Q: What does LDA give for Na2CdGeS4 [I-4]?
A: The enthalpy of formation is -0.8 eV/atom.

Q: What does HSE06 give for Zr$_{2}$InC MAX phase [P6$_{3}$/mmc, no. 194]?
A: The electronic DOS in a window of about ±0.2 eV centered on the Fermi energy is 0.226 states/eV per atom.